Computed values

The point defect V_Cl^{×} in Ag2RhCl6 [R-3] (36-atom cell) was studied in r2SCAN+D3(BJ), where its largest shift of a host atom equals 0.359 Å. A neutral Ag interstitial in AgSnBi [R$\bar{3}$m] (supercell of 24 atoms) was studied in r2SCAN, where its largest shift of a host atom equals 2.183 Å. A neutral Ga interstitial in Ba$_{2}$Pt$_{6}$GaAs [R$\bar{3}$m] (supercell of 30 atoms) was studied in r2SCAN, where its largest shift of a host atom equals 1.291 Å. Within r2SCAN, neutral O in an interstitial position in Zr$_{2}$Ti$_{5}$NiSi$_{8}$ [Pm] (supercell of 32 atoms) is found to have a largest shift of a host atom of 0.199 Å. Within r2SCAN, neutral Cu in an interstitial position in MgLaNO [Pca2$_{1}$] (supercell of 32 atoms) is found to have a largest shift of a host atom of 0.736 Å. Within r2SCAN, a neutral missing Al atom in Sc$_{4}$Ag$_{2}$ZnAl [R$\bar{3}$m] (supercell of 32 atoms) is found to have a largest shift of a host atom of 0.099 Å. Neutral H in an interstitial position in Fe$_{3}$Ir [P4/mmm] (supercell of 32 atoms) was studied in PBEsol, where its largest shift of a host atom equals 0.068 Å. Within r2SCAN, a neutral C interstitial in magnesium carbonate (MgCO$_{3}$) [P321] (supercell of 45 atoms) is found to have a largest shift of a host atom of 1.001 Å. Within r2SCAN, neutral H in an interstitial position in La$_{5}$Sb$_{3}$Br [P6$_{3}$/mcm] (supercell of 36 atoms) is found to have a largest shift of a host atom of 0.214 Å. Neutral Cu in an interstitial position in InAl$_{7}$P$_{5}$As$_{3}$ [Cm] (supercell of 32 atoms) was studied in r2SCAN, where its largest shift of a host atom equals 0.080 Å. A neutral Se interstitial in HfTiSe$_{3}$Te [P2$_{1}$/m] (supercell of 24 atoms) was studied in r2SCAN+D3(BJ), where its largest shift of a host atom equals 1.166 Å. Within HSE06, a neutral O interstitial in Rb$_{4}$CuSi$_{2}$O$_{7}$ [P$\bar{1}$] (supercell of 28 atoms) is found to have a largest shift of a host atom of 0.845 Å. A neutral Ba interstitial in BaSr$_{3}$Pd [I4mm] (supercell of 25 atoms) was studied in r2SCAN, where its largest shift of a host atom equals 2.400 Å. Within r2SCAN+rVV10, a neutral Cu interstitial in CrF5 [C2/c] (36-atom cell) is found to have a largest shift of a host atom of 0.240 Å. Within r2SCAN, a neutral O interstitial in HfTi3VN5 [Cm] (30-atom cell) is found to have a largest shift of a host atom of 0.370 Å. Neutral H in an interstitial position in LaCo$_{12}$B$_{6}$ [R$\bar{3}$m] (supercell of 38 atoms) was studied in PBEsol, where its largest shift of a host atom equals 0.111 Å. A neutral O interstitial in Fr2Na3Br5 [C2/m] (30-atom cell) was studied in r2SCAN, where its largest shift of a host atom equals 0.183 Å. A neutral As interstitial in AuAsTe [P$\bar{1}$] (supercell of 30 atoms) was studied in PBEsol, where its largest shift of a host atom equals 0.957 Å. A neutral Al interstitial in AlF3 [Pm-3m] (64-atom cell) was studied in r2SCAN, where its largest shift of a host atom equals 0.070 Å. Within r2SCAN, a neutral K interstitial in KRuTeO6 [P312] (27-atom cell) (remark: not the ground state) is found to have a largest shift of a host atom of 0.303 Å. Within HSE06, a neutral missing Mn atom (4-fold site) in BaSr$_{2}$Mn$_{2}$Si$_{4}$O$_{14}$ [C2] (supercell of 46 atoms) is found to have a largest shift of a host atom of 0.352 Å. A neutral U interstitial in L12 uranium trialuminide (supercell of 32 atoms) was studied in PBEsol, where its largest shift of a host atom equals 2.906 Å. A neutral Rb interstitial in Rb$_{2}$CrF$_{6}$ [Fm$\bar{3}$m] (supercell of 36 atoms) was studied in r2SCAN, where its largest shift of a host atom equals 0.562 Å. Neutral C in an interstitial position in BaMg$_{2}$PtAu [I4mm] (supercell of 25 atoms) was studied in r2SCAN, where its largest shift of a host atom equals 0.281 Å. A neutral Pb interstitial in PuPb$_{2}$ [I4$_{1}$/amd] (supercell of 24 atoms) was studied in PBEsol (remark: doubtful: the result may have an error that comes from the set-up or the analysis), where its largest shift of a host atom equals 1.517 Å. A neutral Cu-on-V antisite (site 3 of 5) in V12CuGe3 [Pmmm] (32-atom cell) was studied in r2SCAN, where its largest shift of a host atom equals 0.121 Å. Within r2SCAN, a neutral In interstitial in Zr2ZnIn [P4/mmm] (32-atom cell) (remark: doubtful: a label or description may not fit the structure that was computed) is found to have a largest shift of a host atom of 3.114 Å. A neutral missing N atom (site 1 of 3) in AlB$_{3}$N$_{3}$As [Pm] (supercell of 32 atoms) was studied in r2SCAN, where its largest shift of a host atom equals 0.429 Å. A neutral W vacancy in Ta3W2Mo4 [P-3m1] (36-atom cell) was studied in r2SCAN, where its largest shift of a host atom equals 0.074 Å. A neutral O interstitial in BaUSi$_{2}$O$_{8}$ [Cmcm] (supercell of 24 atoms) was studied in PBEsol, where its largest shift of a host atom equals 0.230 Å. A neutral Ni interstitial in PdNiIn2Bi [P3m1] (30-atom cell) was studied in r2SCAN, where its largest shift of a host atom equals 0.242 Å. A neutral missing O atom (site 2 of 3) in Ba$_{2}$Ir$_{3}$O$_{8}$ [C2/m] (supercell of 26 atoms) was studied in r2SCAN, where its largest shift of a host atom equals 0.141 Å.